ZnCl2/wz-ZnO(10-10) (clean), coverage 0.75 × 10¹⁴ cm⁻², molecular state by r2SCAN+rVV10 (remark: not checked against measurements) → binding energy to the surface (negative if bound) -2.93 eV
buckled-dimer p(2×2) phase of the clean (100) face of silicon, reaction PH2(tBu) → PH2* + tBu* (PH2(tBu) = (tert-butyl)phosphine), lateral cell area: 1.18 nm² by rev-vdW-DF2//r2SCAN+rVV10 (remark: r2SCAN+rVV10 missed its lab check on barriers; a higher saddle may lie on the way; a lower path may exist) → activation barrier from the adsorbed state 1.46 eV, saddle-point energy relative to the isolated reactants -0.15 eV
InP:Sn (F-43m, N_Sn = 7.3×10²⁰ cm⁻³, 3.7% of In sites), periodic dopants (q = 0), undoped r2SCAN+rVV10 cell by r²SCAN (remark: not checked against measurements; rough, as the carriers share unlike valleys) → mean lattice strain Δa/a on cell relaxation 0.197 %, linear lattice strain per unit dopant concentration 2.71 Å³, computed ΔEg from dopant-induced strain only -0.035 eV
bare α-Al2O3(0001), surface O atom (bonded to 3 Al, and to Hf of the adsorbate; 0.2 Å below the adsorbate-free surface's top heavy atom; one of 2 alike) beside the adsorbed product of the step HfCl3* → HfCl2* + Cl* (earlier: HfCl4 dissociates at its bond to Cl), coverage 0.73 per nm² by r2SCAN on r2SCAN+rVV10 geometries (remark: the product may have lower forms) → ground-state Bader charge of O -1.56 e, q_Bader(O) with the core hole (hole charge included) -0.93 e, highest minus lowest initial-state O 1s core-level shift (CLS) among like atoms 0.06 eV
Ir (space group Fm-3m), tensile axis ∥ [211], all other σij = 0 by RPBE (remark: the same calculation in r2SCAN missed its lab check; in r2SCAN an instability sets in before the peak) → theoretical tensile strength, taken at the first true-stress peak 36.7 GPa
Mo (space group Im-3m), Cd on Mo's site at the coherent twin boundary on (112) by r²SCAN (remark: not checked against measurements) → E_seg at the site nearest the fault plane, negative for binding -0.216 eV, E_seg at the most stable site near the fault, negative for binding -0.266 eV
amorphous SiO2 with 4.1 OH per nm², reaction O-H* + Hf(NEtMe)4 → O-Hf(NEtMe)3* + HNEtMe (Hf(NEtMe)4 = tetrakis(ethylmethylamido)hafnium) at a full inhibitor layer of (dimethylamino)trimethylsilane (bound by SiMe3(NMe2) + H* → SiC3H9* + C2H7N; 2.8 per nm²), 1.45 nm² cell by optB88-vdW//r2SCAN+rVV10 (remark: not checked against measurements; one patch of a glass that a learned potential made; the slab has a lower form) → energy of the adsorbed products relative to the separated reactants 0.46 eV
tetragonal (P42/nmc) Hf0.5Zr0.5O2 with W on 12.5% of the cation sites and compensating vacancies on 6.25% of the cation sites, stress-free, one quasi-random Zr14Hf12W4O64 cell by PBEsol (remark: the same calculation in r2SCAN+rVV10 missed its lab check; the polar phase is strongly distorted; the tetragonal cell is distorted, and is tetragonal only on average) → E − E_Pca2_1 -4.6 meV per formula unit
HfF4(100), reaction Hf(CO)* + 4 F* → Hf vacancy + HfF4(CO)(g) at a top Hf atom (originally bonded to 6 F), 1.52 nm² cell by r2SCAN+rVV10 (remark: not checked against measurements) → etch product desorption energy 3.84 eV
Ti2N (space group P42/mnm), F hopping between interstitial positions, highest-energy TS for 3D migration, F coordination: 4 Ti + 3 N by r²SCAN → Bader charge on F -0.82 e, fluorine atomic volume V from Bader partitioning 7.9 Å³
wurtzite Al0.67Sc0.33N with Ga on 33.3% of the cation sites, stress-free, one quasi-random Sc16Al16Ga16N48 cell by r²SCAN (remark: the same calculation in r2SCAN+rVV10 missed its lab check) → ε∞ perpendicular to c 5.33, ε∞,∥ 5.52
Nb5B6 (space group Cmmm), r²SCAN geometry, a < c < b setting by PBEsol + Boltzmann transport with a constant mean free path (remark: the same calculation in r2SCAN missed its lab check) → nH(295 K) from the magnitude of the mean Hall coefficient 2.22 ×10²² cm⁻³, μH/λ at 295 K (mean free path λ in nm) 2.26 cm²/Vs
clean (111) facet of Cu, pinacolborane adsorbed, lateral cell area: 0.88 nm² by r2SCAN+rVV10 → minimum interatomic distance between O of the adsorbed molecule and Cu of the substrate surface 2.27 Å, total Bader charge of the adsorbed molecule -0.03 e
w-Ga0.75Sc0.25N:Al with Al at 50% of cation sites, no applied stress, one SQS realization with cell contents Al24Sc12Ga12N48 by r2SCAN+rVV10 → effective coordination number of N 3.8, average bond distance of N to its bonded neighbors 1.945 Å
Ta in place of one W atom 1.2 Å below the Si-terminated tetragonal WSi2(112) surface by rev-vdW-DF2 → Ta height above the topmost atoms of the clean surface -1.10 Å, Ta displacement from the ideal lattice site 0.12 Å, minimum Ta–Si interatomic distance 2.57 Å, Ta Bader charge 0.79 e, largest shift in a host atom's position 0.17 Å
A-type La2O3, Cr at the La position, ground-state configuration in each charge state by HSE06 (remark: the supercell may bias an open shell's anisotropy; not checked against measurements) → slope of defect formation energy vs. (001) biaxial tensile strain, charge state +1, Fermi level at VBM 190 meV/%, dE_f/dε (uniaxial stress ∥ [100], tensile ε > 0, q = +1, EF = E_VBM) 32 meV/%
single Si vacancy at the mixed Si/Ti-terminated TiSi(001) surface (FeB type), bulk-truncated surface, most stable termination by RPBE (remark: the same calculation in r2SCAN missed its lab check on pure metals' adatoms; uses lower magnetic states in which it wasn't relaxed; this ideal face wouldn't be stable in equilibrium) → hopping barrier along [010] 2.06 eV, sum of formation and migration energies for diffusion along [010], stoichiometric composition at 300 °C 3.40 eV, migration barrier across [010] 2.43 eV, Arrhenius activation energy for diffusion (formation + migration) at right angles to [010], stoichiometric material at 300 °C 3.78 eV
Cl substituting for Si at the coincidence interface of tetragonal MoSi2(110) with Ti(0001), 0.71 nm² of interface per solute atom, supercell with 4:9 surface cells, rotation angle 0.1°, in-plane strains in Ti of 2.8% and 2.5% by PBEsol (remark: not checked against measurements; an idealized interface, with no sites tried inside the Ti; a lower structure may exist; a lower, rearranged form isn't counted) → solute binding energy at the most stable site relative to a substitutional site in bulk MoSi2, negative if bound -1.76 eV
gas-phase electron-impact dissociative ionization IBr + e⁻ → I⁺ + Br + 2e⁻ by B2GP-PLYP-D3(BJ)//ωB97X-D3(BJ) (remark: not checked against measurements) → reaction threshold energy from thermochemistry at 0 K 11.91 eV
surface-bound CF3CHCHC(CF3)O on aluminum-terminated θ-CuAl2(001) by detailed balance with unit sticking on r2SCAN+rVV10//rev-vdW-DF2 (remark: the same calculation in rev-vdW-DF2 missed its lab check on binding energies) → desorption rate constant at 200 °C, log10(k/s⁻¹) -17.1, desorption rate constant at 300 °C, log10(k/s⁻¹) -10.7, desorption rate constant at 400 °C, log10(k/s⁻¹) -6.2
CH3N(CH3)CH2C(CH3)O(ads) on Ni(111) by detailed balance with unit sticking on r2SCAN+rVV10//rev-vdW-DF2 (remark: the same calculation in rev-vdW-DF2 missed its lab check on binding energies) → desorption rate constant at 200 °C, log10(k/s⁻¹) -1.7, desorption rate constant at 300 °C, log10(k/s⁻¹) 2.1, desorption rate constant at 400 °C, log10(k/s⁻¹) 4.8
reaction Ru(dmpd)2* → Ru(dmpd)* + dmpd* on Ru(10-11), dmpd: 2,4-dimethylpentadienyl by harmonic transition-state theory on RPBE//rev-vdW-DF2 (remark: the path may rise further; only an estimate, as no saddle converged) → log10(k_rev/s⁻¹) at 300 °C, per site at unit coverages -23.5, log10 of the reaction probability per incident gas molecule at 300 °C -20.6
Si3Ge in the P-4m2 structure with 0.694% substitution of Si by B (2.5×10²⁰ cm⁻³), ordered alloy, periodic array of neutral dopants, site beside 4 Si, at the undoped r2SCAN lattice, site symmetry -42m by r²SCAN (remark: the same calculation in HSE06 missed its lab check; another form is close in energy, and other methods may prefer it) → change in conductivity effective mass on including SOC (pristine host, rigid-band model, same hole density) 11 %
amorphous InGaZnO4 of low density (5.53 g/cm³), O atom (bonded to 1 Ga and 2 Zn; 3.73 Å from the defect) at an O vacancy (charge +2; the missing O was bonded to 2 In and 1 Zn; nearest metals In at 2.2 Å, In at 2.4 Å, Zn at 2.6 Å, Zn at 3.7 Å and Zn at 3.7 Å) by r²SCAN (remark: such values missed their lab check; a learned potential made the glass) → oxygen-17 quadrupolar coupling C_Q 5.20 MHz, EFG asymmetry parameter η 0.29
SiCl4 adsorbed at the bare (10-10) facet of GaN, coverage 1.01 × 10¹⁴ cm⁻², molecular state by r2SCAN+rVV10 (remark: at best metastable, as a reacted form is lower in r2SCAN+rVV10) → surface preparation energy (distortion to the adsorption geometry) 0.02 eV, ΔE_def of the adsorbate 0.04 eV, adsorbate-surface interaction energy relative to the deformed fragments -0.71 eV, E_ads,nl (nonlocal dispersion part of the adsorption energy) -0.35 eV, adsorption-induced change in zero-point energy 0.01 eV, maximum adsorbate vibrational wavenumber (harmonic approximation) 635 cm^-1
Lu,Nb-codoped polar orthorhombic Hf0.5Zr0.5O2 (Pca2₁) with 12.5% Lu and 12.5% Nb on the cation sites, 0 GPa, one Hf12Zr12Lu4Nb4O64 quasirandom supercell, spatially uniform +P to −P switching, cross-plane oxygen motion through Pbcm by r²SCAN (remark: not checked against measurements) → switching barrier Eb 145.9 meV per formula unit, ΔE between final and initial polarization states, E_final − E_initial, with dopants kept on their original sites 0.3 meV per formula unit, half of the polarisation reversal 2P_s along the c-axis 68.4 μC cm⁻²
exchange reaction Ga(CH3)3(g) + Si2H6(g) → GaH(CH3)2(g) + CH3SiH2SiH3(g) by PBE0-D3(BJ)//ωB97X-D3(BJ) (remark: not checked against measurements) → enthalpy of the singlet transition state relative to the separated reactants at 298 K 96.4 kJ/mol
an O vacancy in amorphous In-Ga oxide (In:Ga = 2:1), 180-atom sample no. 8 by HISS + transition-state theory with r2SCAN prefactors (remark: a learned potential made the glass; not checked against measurements; the highest saddle's energy is only estimated) → Arrhenius activation energy of the defect diffusivity (q = +2, 100–400 °C) 1.54 eV, log10 of the diffusion prefactor in cm²/s (charge +2, 100 to 400 °C) -0.9
hydroxylated monoclinic HfO2(-111) surface with terminal and bridging OH densities of 2.3 and 2.3 nm⁻², respectively, reaction (O)2Hf(NEtMe)2* + H2O → (O)2Hf(NEtMe)(OH)* + HNEtMe (co-reactant's ligand exchange; following O-H* + Hf(NEtMe)4 → O-Hf(NEtMe)3* + HNEtMe and then O-H* + O-Hf(NEtMe)3* → (O)2Hf(NEtMe)2* + HNEtMe; the grafted Hf is bonded to three O of the surface), 1.31 nm² slab cell by RPBE//r2SCAN+rVV10 (remark: r2SCAN+rVV10 missed its lab check on barriers) → activation energy from the adsorbed state 0.64 eV, energy of the transition state above the separated reactants 0.04 eV, energy barrier of the reverse surface reaction, from adsorbed products 0.77 eV, overall kinetic barrier for reaction and desorption (largest cumulative climb between any state and a later one) 0.64 eV
single interstitial Mo atom in a-Zr2Al2O7, charge state q = +3, lowest-energy site per supercell, averaged over supercells by r²SCAN (remark: this method missed its lab check; a learned potential made the glass) → nearest-neighbour distance from Mo 2.02 Å
rutile GeO2 (space group P42/mnm), Sn on Ge's site, neutral, averaged over directions by HSE06 (partly with r2SCAN force constants) + T-matrix and Boltzmann transport (remark: the same calculation in r2SCAN missed its lab check) → κL at 300 K with 1 × 10¹⁷ defects/cm³ 52.5 W/(m·K), 300 K lattice thermal conductivity at a defect density of 1E18 cm-3 52.4 W/(m·K), phonon contribution to the thermal conductivity at 300 K with 1 × 10¹⁹ defects per cm³ 51.5 W/(m·K), lattice contribution to the thermal conductivity at 300 K with 1 × 10²⁰ defects per cm³ 45.8 W/(m·K), κL at 300 K with 1 × 10²¹ defects/cm³ 29.0 W/(m·K)
w-GaN:B with B at 4.17% of cation sites, no applied stress, one SQS realization with cell contents Ga46B2N48 by r2SCAN+rVV10 → (Z*11 + Z*22)/2 of Ga, mean, with axis 3 along c 2.63 e, average Born effective charge of Ga along the c axis 2.76 e, (Z*11 + Z*22)/2 of B, mean, with axis 3 along c 2.40 e, average Born effective charge of B along the c axis 2.41 e, (Z*11 + Z*22)/2 of N, mean, with axis 3 along c -2.62 e, average Born effective charge of N along the c axis -2.75 e